Computed values

According to r2SCAN on r2SCAN+rVV10 geometries, a surface Ir atom (bonded to 9 Ir, and to N of the adsorbate; 1.0 Å below the adsorbate-free surface's top heavy atom) beside intact adsorbed NO on Ir(111), with a quarter layer of O in fcc hollows (2×2) (coverage 0.98 per nm²) has a Bader charge of Ir (ground state) of 0.28 e and a Bader charge of Ir (with the core hole, counting its charge) of 0.09 e.